{"compound": "a layer of atomic N on the Al-terminated γ-TiAl(110) surface", "system": "indices of the four-atom cell, 4.4 N atoms/nm²", "method": "r2SCAN+rVV10 on rescaled rev-vdW-DF2 geometries", "remark": "the same calculation in rev-vdW-DF2 missed its lab check on pure metals; the slab may have a lower magnetic state", "per-N average adsorption energy relative to gaseous NH₃ minus 3/2 gaseous H₂, negative if exothermic [eV]": -0.87}